Within r²SCAN+rVV10, Sn(NMe2)4 adsorbed on Si(100)-(2×1), with one Cl on each dimer atom (molecular adsorption, coverage 0.85 nm⁻²) (remark: the gap nearly closes, so it's sensitive to the cell and method; at best metastable, as a reacted form is lower in r2SCAN+rVV10) is found to have a shortest nonbonded distance from adsorbate N to surface Cl of 3.04 Å.